AlGa7P7As (Cm), P_Ga^0 (site 3 of 7), 32-atom cell, from the pure elements; r²SCAN+D3(BJ)-ATM (remark: doubtful); defect formation energy: 3.01 eV
Ru6TaHf5 (Immm), (0 0 1) slab, 13.6 Å film; DFT-r2SCAN; mean distance to the nearest neighbour: 2.700 Å; distance between the film's outermost nuclei: 11.52 Å; shortest distance between two atoms: 2.546 Å
Sr5As3H (P6_3/mcm), P_As, 1 in 12; evGW0@PBEsol; calculated widest gap near the Fermi level: 1.405 eV; calculated gap between filled and empty levels: 1.405 eV
Ag2TeO3 (P2_1/c), (0 0 1) slab, 10.8 Å film; MS1; ionization energy: 4.89 eV
α-SnO (P4/nmm), Br_O, 1 in 16; optB86b-vdW; density of states within about 0.4 eV of the Fermi level: 0.119 states/eV per atom
Ga2Al2BAs5 (R3m); DFT-HSE06; calculated band gap: 0.78 eV
CuNiScMg (F-43m), (1 1 0) slab, 8.8 Å film; r²SCAN+rVV10; work function: 3.68 eV
NiCoRu2 (R-3m), (11-20) slab, 6.5 Å film; DFT-r2SCAN; net moment: 0.92 μB/atom
TaHf2S3Se3 (P3m1); HSE06+D3(BJ); density of states within about 0.4 eV of the Fermi level: 0.214 states/eV per atom
HfAgGe2 (P4/nmm); DFT-HSE06 (remark: doubtful: it includes the strain energy of another functional's geometry); energy of formation: -0.31 eV/atom
cinnabar-type HgSe (P3_221), Ir_Hg, 1 in 12; rev-vdW-DF2; substitution energy: 0.92 eV
NbS3-I (P-1), Zr substituting for Nb (site 2 of 2), 12.5% Zr; r²SCAN+D3(BJ); lattice constant a: 4.974 Å; lattice constant b: 6.781 Å; lattice constant c: 9.089 Å; mean distance from the doped site to its 8 nearest neighbours: 2.622 Å; change in volume per atom: -0.189 %